Simulation summary

Compound; Space group; Case; Theory; Remark; Substitution energy [eV]
Pd5BiSe2; -; In_Bi center in a sheet, 1 out of 4; PBEsol; doubtful; -1.15
laitakarite (Bi4Se3); R-3m, No. 166; C_Se center (3-fold site), 1 out of 12; LDA; doubtful: it includes the strain energy of another functional's geometry; 4.85
T′-La2CuO4; I4/mmm; Te substituting for Cu, 1 in 5; r2SCAN; -; 0.30
hexagonal GaP; -; Sn_Ga center, 1 out of 18; r2SCAN; -; 2.13
CrNi7; P4/mmm, No. 123; Mo_Cr center, 1 out of 4; MACE-MPA-0 (machine-learned potential); -; -0.22
SrCu2GeSe4; Ama2, No. 40; Ga_Ge center, 1 out of 4; PET-OMat-S (machine-learned potential); -; -0.64
Ti2NiAs; P-1, No. 2; Pb_As center, 1 out of 8; r2SCAN+SOC; doubtful: it includes the strain energy of another functional's geometry; 2.98
GeS; R3m, No. 160; P_S center, 1 out of 16; r2SCAN; doubtful: it includes the strain energy of another functional's geometry; 0.84
V5Mo3; P4/mmm; W substituting for Mo (site 2 of 2), 1 in 12; HSE06; -; 0.12
Fe2AgS3; Cmce; N substituting for S (4-fold site), 1 in 12; r2SCAN+rVV10; doubtful: it includes the strain energy of another functional's geometry; 1.19
WPO5; C2/c, No. 15; N_O center (site 1 of 3), 1 out of 20; r2SCAN+D3(BJ)-ATM; -; 2.39
A15 Cr3Si; -; Pt_Si center, 1 out of 8; r2SCAN; -; 1.59
beta-InSe; P63/mmc, No. 194; Ta_Se center, 1 out of 16; BEEF-vdW; doubtful: it includes the strain energy of another functional's geometry; 5.02
LaNi6Si4; P-6m2; Ga substituting for Si (9-fold site), 1 in 12; TM; doubtful: it includes the strain energy of another functional's geometry; 0.90
Mg2TiIn3S8; R-3m, No. 166; Al_Mg center, 1 out of 4; r2SCAN; doubtful: it includes the strain energy of another functional's geometry; 1.31
Ba2NiBiO6; Fm-3m, No. 225; Ge_Ni center, 1 out of 4; LDA; doubtful: it includes the strain energy of another functional's geometry; -3.30
Ba2RuZnN; P4/mmm, No. 123; F_N center, 1 out of 6; SevenNet-l3i5 (machine-learned potential); -; -2.30
ordered Sb2S0.5Te2.5; -; P_Te center (site 3 of 3) in a sheet, 1 out of 10; LDA; doubtful: it includes the strain energy of another functional's geometry; 0.88
LuCo3B2; P6/mmm; Y substituting for Lu, 1 in 6; r2SCAN+SOC; -; 0.30
eta-carbide-type Ti3Cu3O; -; C_O center, 1 out of 4; vdW-DF-cx; doubtful: it includes the strain energy of another functional's geometry; 3.59
SnGe2Si5; Amm2; Pb substituting for Sn, 1 in 4; LDA; doubtful: it includes the strain energy of another functional's geometry; 0.71
MgScGa6; P4/mmm; Pb substituting for Ga (site 1 of 2), 1 in 24; PBEsol; -; 0.74
Sc6Cu5Zn; Cmmm, No. 65; Hf_Sc center (next to 7 Cu, 6 Sc and 1 Zn), 1 out of 18; PBEsol; -; 0.41
PbSnSTe; P1; Bi substituting for Te (next to 2 Pb and 4 Sn), 1 in 8; HSE06; doubtful: the cells may differ in a second way, such as a distortion that only some of them made, so their differences needn't come from the stated change; 1.45